[rev-vdW-DF2] AgCd2AlTe4 [Pmm2], Bi substituting for Te (next to 1 Ag, 1 Al and 2 Cd), 1 in 16 (remark: doubtful): density of states within about 0.4 eV of the Fermi energy = 0.134 states/eV per atom
[GGA-PBE] CdO [Fm-3m]: unit-cell edge length a = 4.768 Å, mass per unit volume = 7.870 g/cm3, mean NN distance = 2.384 Å, mean Cd–neighbor distance (6 nearest neighbors) = 2.384 Å [measured: a = 4.69 Å (sodium chloride structure, 298 K), density = 8.15 g/cm³ (293 K, crystalline)]
[PET-OMat-S (machine-learned potential)] Ti2CuS4 [I4_1/amd], substitutional Ga on the Cu site, substitution level 1/4: ΔE_sub = 0.09 eV
[TPSS] Ga3In2PAs4 [I-4m2], (100) facet, film thickness 4.1 Å: calculated band gap = 1.32 eV